{"formula": "Cu₂SiSe₃", "sg": "No. 9", "case": "carriers: electrons", "xc": "HSE06", "minimum eigenvalue of the electron effective mass tensor at the HSE06 level [mₑ]": 0.14, "HSE06 conduction-band effective mass in the heavy-mass direction [mₑ]": 0.21, "assured HSE06 electron DOS effective mass [mₑ]": 0.17, "Nv*K* (electrons, HSE06)": 0.9, "assured electron complexity factor (HSE06)": 0.9, "HSE06 minimum direct CB1–CB2 splitting near the CBM [eV]": 0.74}